At the HSE06 level, tetragonal HfTiAg10 (I4/mmm) (under uniaxial strain of +0.5% in the [001] direction) shows a computed Eg of 0.00 eV. According to HSE06, monoclinic BaSrGeAs2 (P21) has a computed Eg of 1.00 eV. According to HSE06, rhombohedral Re3MoS4Te4 (R3m) has a computed Eg of 0.00 eV. At the HSE06 level, PtBr2 (Pa-3) (on the lattice of PdBr2) shows a computed Eg of 0.00 eV.